{"compound": "beta-Si3N4", "space_group": "P63/m", "system": "Sr on Si's site, charge -2, Sr relaxed off the site, like an interstitial beside a vacancy", "method": "DFT-r2SCAN", "off-center displacement of Sr [Å]": 2.23}